Relaxed structures from a DFT study of Mn on In's site at the In core of the 90° Shockley partial in InP (F-43m)

They can include metastable forms and reference structures, such as a clean host or a free molecule. Learned potentials proposed many of the starting structures, and made any amorphous part.

The defect in the dipole's cell (In287MnP288, charge +2, net moment 4 μB), relaxed in r2SCAN:
576
Lattice="20.4103 -20.5032 0.021 22.9027 20.5032 -0.0398 0 0 16.707" pbc="T T T"
In 23.614 -16.638 0.019
P 16.28 -14.098 0.015
P 23.508 -14.086 0.014
In 18.697 -13.239 0.014
P 11.418 -10.676 0.027
P 18.675 -10.679 0.008
In 13.846 -9.817 0.007
In 21.087 -9.819 0.006
P 21.138 -7.26 0
P 28.304 -7.244 0.001
In 23.545 -6.388 -0.001
In 30.706 -6.416 0.022
In 9.031 -6.287 0.018
P 30.786 -3.852 0.007
P 37.703 -3.929 0.002
P 9.052 -3.678 0.017
In 3.988 -2.982 0.013
P 19.287 -0.453 0.001
In 1.122 0.434 0.014
P 36.878 2.933 -0.003
P 22.034 2.989 -0.014
In 39.292 3.848 -0.022
In 24.46 3.873 -0.015
P 17.381 6.372 -0.003
P 24.587 6.43 -0.006
P 31.875 6.359 0.041
In 19.781 7.245 -0.009
In 34.301 7.242 -0.003
In 27.013 7.282 0.001
P 12.65 9.805 -0.012
P 19.824 9.803 0.002
P 27.07 9.851 -0.003
In 15.047 10.635 0.031
In 22.222 10.679 -0.009
In 29.494 10.721 0.011
P 22.19 13.242 -0.013
P 29.508 13.304 -0.01
In 17.4 14.027 -0.003
In 24.595 14.099 -0.018
P 24.48 16.661 -0.033
In 19.65 17.492 -0.027
P 3.566 -0.437 0.08
In 7.906 0.676 0.056
In 31.856 3.78 0.114
P 15.012 13.181 0.088
In 33.191 -3.082 0.29
P 33.939 -0.611 0.905
P 36.012 -0.628 1.746
P 12.778 -3.782 2.023
P 30.043 -0.489 2.003
P 15.587 -0.421 2.008
In 18.054 0.418 2.049
In 40.862 0.446 2.047
In 25.356 0.453 1.987
Mn 11.265 0.642 1.961
In 9.063 7.324 2.045
P 17.631 -17.511 2.095
In 20.036 -16.645 2.103
P 19.913 -14.094 2.1
P 27.076 -14.005 2.095
In 15.027 -13.279 2.105
In 22.312 -13.229 2.101
P 15.038 -10.7 2.101
P 22.285 -10.676 2.092
P 29.448 -10.646 2.083
In 31.863 -9.879 2.088
In 10.211 -9.777 2.116
In 17.463 -9.833 2.099
In 24.68 -9.803 2.093
P 17.522 -7.266 2.098
P 24.721 -7.252 2.085
P 31.849 -7.345 2.092
P 10.239 -7.184 2.109
In 12.688 -6.355 2.063
In 19.947 -6.408 2.09
In 27.12 -6.405 2.085
P 5.278 -3.797 2.103
P 20.095 -3.847 2.088
P 27.227 -3.85 2.072
In 36.522 -3.141 2.104
In 15.26 -2.969 2.066
In 22.518 -2.967 2.074
In 29.624 -3.03 2.092
In 7.718 -2.943 2.113
P 22.908 -0.424 2.051
In 4.785 0.455 2.147
P 4.397 2.994 2.089
P 11.335 3.031 2.071
P 18.422 2.961 2.067
P 25.681 2.998 2.058
In 35.54 3.714 2.083
In 20.837 3.842 2.066
In 28.142 3.828 2.07
In 13.72 3.889 2.061
In 6.725 3.972 2.093
P 35.504 6.311 2.073
P 13.81 6.43 2.075
P 20.971 6.399 2.08
P 28.228 6.396 2.081
In 16.217 7.242 2.085
In 30.665 7.237 2.132
In 23.379 7.277 2.079
P 16.237 9.789 2.111
P 23.433 9.839 2.081
P 30.701 9.822 2.099
In 18.629 10.652 2.09
In 25.846 10.701 2.08
P 18.591 13.206 2.093
P 25.833 13.268 2.072
In 20.977 14.081 2.077
In 28.252 14.132 2.074
P 20.855 16.639 2.061
In 23.242 17.507 2.054
P 22.866 20.056 2.057
In 34.233 -6.531 2.223
P 7.332 -0.37 2.256
P 33.026 2.886 2.252
P 34.172 -3.995 2.413
In 32.348 0.418 2.649
P 12.079 -0.421 3.965
In 28.817 0.433 4.034
In 37.094 0.425 3.996
In 11.594 -2.945 4.142
P 26.427 -0.43 4.121
P 39.581 -0.439 4.064
In 21.693 0.439 4.136
P 14.871 2.982 4.137
P 22.034 2.985 4.146
In 39.291 3.832 4.137
In 24.463 3.855 4.144
In 10.273 4.038 4.139
P 24.47 16.653 4.143
In 19.652 17.524 4.136
P 21.235 -17.519 4.189
In 23.62 -16.641 4.202
P 16.276 -14.113 4.186
P 23.504 -14.093 4.19
In 18.693 -13.25 4.186
In 25.884 -13.21 4.2
P 11.418 -10.688 4.198
P 18.679 -10.692 4.181
P 25.851 -10.668 4.185
In 13.838 -9.798 4.185
In 21.089 -9.828 4.181
In 28.248 -9.844 4.176
P 21.143 -7.271 4.172
P 28.25 -7.308 4.175
P 13.876 -7.216 4.176
In 30.665 -6.579 4.187
In 16.319 -6.377 4.18
In 23.545 -6.394 4.171
In 9.027 -6.287 4.204
P 30.644 -4.058 4.165
P 37.716 -3.902 4.205
P 16.435 -3.808 4.184
P 23.685 -3.84 4.16
P 9.05 -3.674 4.21
In 3.975 -3 4.187
In 18.896 -2.973 4.168
In 26.089 -2.976 4.157
P 3.586 -0.449 4.191
P 19.228 -0.425 4.158
In 1.159 0.438 4.159
In 14.54 0.439 4.161
P 29.34 2.952 4.18
P 36.851 2.967 4.152
P 7.895 3.167 4.189
In 17.279 3.834 4.161
P 17.384 6.388 4.177
P 24.59 6.417 4.159
P 31.869 6.35 4.244
P 10.246 6.552 4.151
In 19.785 7.25 4.169
In 34.302 7.227 4.167
In 12.661 7.308 4.162
In 27.014 7.275 4.165
P 12.646 9.841 4.171
P 19.824 9.805 4.175
P 27.069 9.845 4.166
In 15.058 10.622 4.207
In 22.222 10.678 4.169
In 29.492 10.717 4.179
P 22.187 13.237 4.163
P 29.504 13.302 4.165
In 17.404 14.046 4.187
In 24.59 14.093 4.158
In 31.838 3.77 4.334
P 15.035 13.159 4.263
In 8.323 0.678 4.399
In 32.931 -3.116 4.491
P 32.248 -0.628 5.128
P 30.167 -0.622 5.946
In 11.004 0.636 5.959
P 36.129 -0.502 6.14
P 20.106 -3.846 6.241
In 29.586 -3.116 6.237
In 22.525 -2.967 6.246
P 22.894 -0.423 6.219
In 40.84 0.43 6.153
In 25.314 0.466 6.225
P 18.451 2.972 6.245
P 25.658 3.008 6.242
P 11.402 3.116 6.222
In 20.863 3.843 6.24
In 28.104 3.854 6.239
P 13.824 6.442 6.245
In 23.389 7.269 6.249
P 25.81 13.245 6.248
In 20.984 14.096 6.249
P 20.855 16.656 6.227
In 23.244 17.521 6.23
P 22.884 20.073 6.203
P 17.607 -17.523 6.267
In 20.021 -16.662 6.277
P 19.903 -14.107 6.276
P 27.077 -14.037 6.293
In 15.07 -13.238 6.277
In 22.304 -13.242 6.281
P 15.057 -10.673 6.268
P 22.278 -10.687 6.272
P 29.446 -10.641 6.272
In 31.859 -9.861 6.288
In 10.213 -9.79 6.288
In 17.48 -9.822 6.265
In 24.671 -9.81 6.272
P 17.536 -7.262 6.252
P 24.709 -7.26 6.264
P 31.851 -7.324 6.298
P 10.232 -7.2 6.29
In 19.957 -6.403 6.256
In 27.109 -6.431 6.265
In 12.675 -6.337 6.277
P 27.191 -3.88 6.258
P 5.221 -3.844 6.278
P 12.742 -3.746 6.291
In 7.638 -2.966 6.282
In 36.517 -3.049 6.277
In 15.242 -2.925 6.288
P 7.087 -0.438 6.334
P 15.568 -0.373 6.348
In 18.051 0.431 6.271
In 4.682 0.451 6.296
P 4.386 2.996 6.272
In 35.634 3.838 6.282
In 6.74 3.927 6.312
In 13.823 3.899 6.253
P 20.982 6.402 6.253
P 28.215 6.414 6.26
P 35.552 6.398 6.258
In 9.052 7.327 6.254
In 16.229 7.26 6.272
In 30.65 7.257 6.308
P 16.243 9.805 6.297
P 23.429 9.829 6.255
P 30.694 9.831 6.274
In 18.639 10.654 6.265
In 25.842 10.681 6.255
P 18.604 13.205 6.266
In 28.225 14.096 6.25
In 34.245 -6.522 6.367
P 33.212 2.94 6.433
P 34.198 -3.979 6.486
In 33.846 0.465 6.823
P 10.512 -0.487 8.169
P 26.611 -0.415 8.243
In 29.106 0.443 8.186
In 37.371 0.401 8.172
P 21.142 -7.259 8.348
P 13.901 -7.248 8.338
In 16.339 -6.408 8.342
In 23.546 -6.382 8.35
P 16.486 -3.851 8.323
P 23.694 -3.822 8.337
In 11.292 -2.966 8.291
In 18.93 -2.987 8.334
In 26.099 -2.945 8.338
P 39.765 -0.454 8.286
P 19.325 -0.448 8.297
In 21.735 0.446 8.304
P 36.878 2.932 8.35
P 22.047 2.993 8.332
P 29.371 2.983 8.308
P 14.992 3.109 8.343
In 39.294 3.843 8.331
In 17.371 3.91 8.343
In 24.467 3.869 8.333
In 10.273 3.95 8.341
P 24.584 6.423 8.344
P 10.245 6.483 8.325
In 12.653 7.278 8.337
In 19.828 7.289 8.346
P 12.65 9.813 8.343
P 27.048 9.826 8.35
In 22.238 10.698 8.345
P 29.443 13.239 8.347
P 22.193 13.256 8.341
In 24.597 14.105 8.338
P 24.474 16.665 8.322
In 19.656 17.493 8.326
P 21.225 -17.523 8.366
In 23.61 -16.647 8.381
P 16.281 -14.104 8.367
P 23.509 -14.091 8.368
In 18.697 -13.244 8.366
In 25.884 -13.182 8.369
P 11.415 -10.68 8.383
P 18.678 -10.684 8.357
P 25.872 -10.636 8.359
In 13.843 -9.82 8.36
In 21.088 -9.819 8.358
In 28.27 -9.786 8.356
P 28.303 -7.238 8.357
In 8.954 -6.393 8.382
In 30.708 -6.416 8.375
P 30.787 -3.852 8.361
P 37.708 -3.925 8.355
P 8.864 -3.83 8.391
In 3.979 -2.981 8.375
P 3.603 -0.431 8.422
In 1.153 0.431 8.358
P 7.926 3.004 8.36
P 17.434 6.449 8.356
P 31.872 6.357 8.394
In 34.3 7.239 8.351
In 27.007 7.264 8.353
P 19.842 9.839 8.356
In 15.048 10.641 8.386
In 29.469 10.673 8.366
P 15.014 13.187 8.442
In 17.403 14.031 8.35
In 8.155 0.443 8.476
In 14.515 0.599 8.514
In 31.853 3.778 8.466
In 33.193 -3.082 8.644
P 33.939 -0.611 9.26
In 12.053 0.62 9.853
P 36.013 -0.628 10.099
P 12.772 -3.74 10.301
In 25.366 0.457 10.335
P 17.63 -17.513 10.449
P 27.078 -14.047 10.44
P 15.041 -10.707 10.448
P 22.284 -10.676 10.444
P 29.444 -10.647 10.438
In 31.859 -9.878 10.444
In 17.466 -9.839 10.446
In 24.676 -9.796 10.443
P 17.529 -7.273 10.436
P 31.849 -7.344 10.447
P 24.718 -7.245 10.438
In 19.95 -6.407 10.437
In 27.118 -6.399 10.44
In 12.683 -6.325 10.395
P 20.106 -3.845 10.428
P 27.224 -3.843 10.427
In 22.526 -2.959 10.422
In 29.623 -3.028 10.445
In 15.296 -2.945 10.393
P 15.898 -0.451 10.401
P 30.035 -0.486 10.355
P 22.922 -0.416 10.389
In 18.269 0.429 10.426
In 40.874 0.445 10.397
P 4.388 2.982 10.444
P 18.493 2.984 10.428
P 25.684 3.002 10.413
P 11.42 3.059 10.396
In 35.539 3.713 10.437
In 28.144 3.828 10.425
In 6.739 3.913 10.419
In 20.887 3.86 10.43
In 13.785 3.961 10.406
P 35.502 6.31 10.428
P 20.996 6.415 10.435
P 28.229 6.395 10.437
P 13.839 6.489 10.437
In 9.049 7.323 10.401
In 16.246 7.277 10.445
In 23.397 7.285 10.436
P 23.436 9.844 10.436
In 18.641 10.67 10.447
In 25.847 10.697 10.438
P 18.596 13.222 10.449
P 25.82 13.261 10.43
In 20.983 14.09 10.434
In 28.235 14.119 10.439
P 20.858 16.647 10.417
In 23.246 17.511 10.414
P 22.883 20.061 10.404
In 20.035 -16.648 10.456
P 19.911 -14.096 10.453
In 15.027 -13.284 10.456
In 22.31 -13.231 10.453
In 10.214 -9.78 10.476
P 10.24 -7.189 10.464
P 5.24 -3.819 10.47
In 36.524 -3.14 10.458
In 7.659 -2.926 10.516
In 4.804 0.444 10.521
In 30.666 7.233 10.489
P 16.249 9.819 10.469
P 30.703 9.817 10.454
In 34.233 -6.531 10.578
P 33.023 2.886 10.605
P 7.26 -0.381 10.689
P 34.173 -3.994 10.767
In 32.343 0.419 11
P 12.323 -0.415 12.209
In 37.097 0.426 12.348
In 11.666 -2.889 12.45
P 39.585 -0.437 12.414
In 28.813 0.435 12.392
P 21.227 -17.519 12.546
In 23.614 -16.645 12.547
P 16.276 -14.112 12.54
P 23.501 -14.095 12.542
In 18.693 -13.249 12.539
In 25.882 -13.209 12.526
P 18.677 -10.69 12.534
P 25.848 -10.667 12.53
In 13.84 -9.799 12.526
In 21.087 -9.825 12.532
In 28.246 -9.843 12.53
P 21.14 -7.267 12.525
P 28.248 -7.306 12.529
P 13.882 -7.218 12.498
In 30.664 -6.578 12.541
In 16.329 -6.396 12.52
In 23.542 -6.389 12.525
P 30.643 -4.057 12.518
P 16.465 -3.835 12.502
P 23.681 -3.833 12.515
In 18.919 -2.977 12.512
In 26.086 -2.97 12.513
P 26.42 -0.423 12.481
In 1.151 0.437 12.525
In 14.725 0.391 12.476
In 21.779 0.443 12.514
P 14.909 2.967 12.469
P 22.058 2.994 12.52
P 29.339 2.954 12.538
P 36.851 2.967 12.506
P 7.884 3.097 12.516
In 17.296 3.836 12.502
In 39.291 3.832 12.49
In 24.481 3.863 12.508
In 10.248 3.987 12.472
P 17.401 6.392 12.529
P 24.6 6.425 12.52
P 10.249 6.516 12.481
In 34.302 7.227 12.523
In 12.652 7.312 12.519
In 19.798 7.255 12.522
In 27.023 7.283 12.522
P 12.642 9.846 12.529
P 19.83 9.81 12.53
P 27.077 9.853 12.522
In 22.226 10.681 12.526
In 29.501 10.728 12.533
P 22.188 13.239 12.521
P 29.52 13.314 12.519
In 17.403 14.047 12.544
In 24.59 14.094 12.518
P 24.465 16.652 12.508
In 19.651 17.526 12.493
P 11.42 -10.687 12.557
In 9.043 -6.251 12.552
P 37.716 -3.9 12.56
P 9.091 -3.636 12.561
In 3.969 -2.997 12.555
P 3.568 -0.45 12.558
P 19.351 -0.441 12.552
P 31.869 6.351 12.602
In 15.055 10.624 12.565
P 15.034 13.161 12.62
In 31.838 3.771 12.69
In 32.929 -3.116 12.845
In 8.441 0.602 12.803
P 32.246 -0.627 13.481
In 10.954 0.603 14.093
P 30.165 -0.622 14.3
P 36.129 -0.501 14.492
In 40.829 0.432 14.51
P 11.4 3.09 14.533
In 13.789 3.888 14.545
P 17.605 -17.521 14.624
In 20.018 -16.658 14.632
P 19.901 -14.103 14.632
P 27.072 -14.01 14.628
In 15.07 -13.234 14.629
In 22.303 -13.239 14.63
P 15.055 -10.668 14.617
P 22.275 -10.684 14.625
P 29.449 -10.651 14.619
In 31.857 -9.859 14.644
In 10.216 -9.775 14.644
In 17.479 -9.821 14.621
In 24.669 -9.811 14.619
P 17.532 -7.261 14.61
P 24.706 -7.26 14.616
P 10.248 -7.181 14.635
In 12.697 -6.351 14.607
In 19.954 -6.404 14.613
In 27.107 -6.43 14.619
P 27.188 -3.879 14.612
P 5.256 -3.829 14.634
P 12.801 -3.78 14.584
P 20.103 -3.847 14.604
In 29.583 -3.116 14.592
In 15.284 -2.981 14.604
In 22.524 -2.968 14.608
In 36.515 -3.048 14.632
P 22.911 -0.425 14.62
In 18.129 0.423 14.626
In 25.326 0.469 14.602
P 4.383 2.997 14.623
P 18.437 2.969 14.605
P 25.664 3.012 14.608
In 20.852 3.843 14.604
In 35.635 3.839 14.636
In 28.109 3.86 14.6
In 6.722 3.963 14.571
P 13.827 6.432 14.59
P 20.979 6.4 14.611
P 28.22 6.421 14.619
P 35.554 6.399 14.612
In 9.062 7.313 14.58
In 16.226 7.252 14.617
In 23.387 7.271 14.607
P 23.434 9.832 14.612
P 30.7 9.844 14.629
In 18.637 10.649 14.619
In 25.848 10.688 14.611
P 18.602 13.2 14.622
P 25.825 13.252 14.604
In 20.981 14.093 14.606
In 28.242 14.111 14.604
P 20.85 16.653 14.585
In 23.238 17.52 14.589
P 22.868 20.071 14.563
P 31.849 -7.323 14.653
In 34.243 -6.521 14.722
In 7.685 -2.951 14.653
P 7.055 -0.438 14.712
P 15.683 -0.443 14.661
In 4.646 0.446 14.668
In 30.653 7.267 14.666
P 16.243 9.797 14.651
P 34.196 -3.978 14.84
P 33.213 2.94 14.787
In 33.845 0.465 15.175
P 11.741 -0.278 16.474
In 29.112 0.443 16.544
In 37.367 0.402 16.527
In 11.563 -2.841 16.646
P 39.758 -0.456 16.642
P 26.619 -0.42 16.612
In 14.317 0.452 16.633
P 21.228 -17.517 16.722
In 25.882 -13.174 16.712
P 25.871 -10.631 16.709
In 28.274 -9.793 16.704
P 13.899 -7.247 16.694
In 16.338 -6.409 16.706
P 16.476 -3.851 16.699
P 23.692 -3.829 16.697
In 18.921 -2.997 16.697
In 26.098 -2.948 16.695
In 21.708 0.442 16.691
P 14.829 2.977 16.673
P 29.376 2.983 16.664
P 7.906 3.165 16.69
In 17.25 3.814 16.689
In 10.327 3.951 16.654
P 10.246 6.483 16.668
In 12.656 7.27 16.681
